O-deficient site (V_O) with added H close to the a-Al2O3/a-SiO2 interface (in the amorphous Al2O3, 1.2 Å away from interface 2) was studied in TASK (remark: one site in one model; shallow levels aren't counted; the passivant doesn't stay bonded at the defect; includes a wider rearrangement of the stack), where its most stable defect charge state with the Fermi energy at the amorphous Al2O3 valence-band edge equals 3 e and its stable charge state with the Fermi level at the conduction band minimum of a-Al2O3 equals -1 e.